First-principles data

Task: estimate the HISS result for FeCo₂InGa₃ (C2/m) (remark: doubtful).
Answer: ΔE_mix vs. I4/mmm FeCo₂In₄ and I4/mmm FeCo₂Ga₄ 18.82 meV/atom